First-principles data

DFT (PBE) predicts that hexagonal WCrS₄ [P6̄m2] (using the WCrSe₄ cell parameters) has a theoretical bandgap energy of 0.00 eV.
DFT (PBEsol) gives tetragonal CuS [P4₂/mmc] (-1.5% [110] uniaxial strain) a theoretical bandgap energy of 0.00 eV.